Computed values

Within PBEsol ΔSCF on r²SCAN+rVV10 geometries, a surface Hf atom (bonded to 5 O, and to F of the adsorbate; 1.2 Å below the adsorbate-free surface's top heavy atom) beside reacted MoF6 (split into F5MoO (with O from the slab, on Hf) and F (on Hf)) on hydroxylated m-HfO2(001) slab with 7.6 bridge-bonded OH per nm² of surface (at a coverage of 0.95/nm²) (remark: its lab check passed, but had no case like this; its calibration, in a metal, may not carry over; other products may be lower; less sure for a transition metal in a compound) is found to have a core-level Hf 4f7/2 binding energy (from the vacuum level of the adsorbate-free surface, calibrated to one measured line) of 21.61 eV.